First-principles data

Compound  Case  Method  Remark  C_Q (e²qQ/h) of ⁷¹Ga [MHz]
amorphous-phase Ga2O3  Ga atom (bonded to 5 O at 1.87 to 2.25 Å), defect-free, quenched sample 5  r²SCAN with semicore states  such values missed their lab check; a learned potential made the glass  -17.1
amorphous gallium-zinc oxide (2:1 Ga:Zn)  Ga atom (bonded to 4 O; 3.25 Å from the defect) (the higher in coupling of 2 such) at an O vacancy holding two H (charge 0; as two H on metals; the missing O was bonded to 2 Ga and 1 Zn; nearest metals Ga at 2.0 Å, Zn at 2.0 Å, Ga at 2.3 Å, Ga at 3.2 Å and Ga at 3.2 Å)  LAK on r²SCAN geometries  such values missed their lab check; a learned potential made the glass  24.6
amorphous gallium-zinc oxide (5:1 Ga:Zn)  Ga atom (bonded to 4 O at 1.83 to 1.85 Å) (the lower in coupling of 2 such), defect-free, quenched sample 6  LAK on r²SCAN geometries  such values missed their lab check; a learned potential made the glass; the sign means little, as η is near 1  -12.7